{"compound": "Ag2HfSe3", "space_group": "C2/m, monoclinic", "system": "at 2 GPa", "method": "DFT (PBEsol)", "harmonic average of the effective mass of holes over crystal directions [m_0]": 0.619}
{"compound": "thortveitite-type Sc2Si2O7", "system": "at 2.5 GPa", "method": "r2SCAN meta-GGA", "harmonic average of the effective mass of holes over crystal directions [m_0]": 2.950}
{"compound": "Y3AsO6", "space_group": "R-3, rhombohedral", "method": "r2SCAN meta-GGA", "remark": "doubtful", "harmonic average of the effective mass of holes over crystal directions [m_0]": 2.447}
{"compound": "Rb2Pt3S4", "space_group": "Fmmm", "system": "-3% biaxial strain in the (001) plane, other dimensions held", "method": "r2SCAN meta-GGA", "remark": "doubtful", "harmonic average of the effective mass of holes over crystal directions [m_0]": 1.705}
{"compound": "Ba2BiNbO6", "space_group": "C2/m", "method": "HSE06 hybrid DFT", "remark": "doubtful", "harmonic average of the effective mass of holes over crystal directions [m_0]": 0.390}
{"compound": "ordered Cd0.2Zn0.8S0.4Se0.6", "space_group": "I-4m2, tetragonal", "method": "DFT (PBEsol)", "harmonic average of the effective mass of holes over crystal directions [m_0]": 0.263, "modulus of rigidity (Hill average) [GPa]": 26.69, "isotropic Young's modulus in the Voigt–Reuss–Hill (VRH) scheme [GPa]": 70.73, "c11 [GPa]": 110.3, "c12 [GPa]": 34.35}
{"compound": "β-NaN3", "method": "rMS-RPBEl", "harmonic average of the effective mass of holes over crystal directions [m_0]": 2.604}
{"compound": "IrN2", "space_group": "P2_1/c, monoclinic", "system": "-1.5% biaxial strain in the (100) plane", "method": "r2SCAN meta-GGA", "remark": "doubtful", "harmonic average of the effective mass of holes over crystal directions [m_0]": 0.406}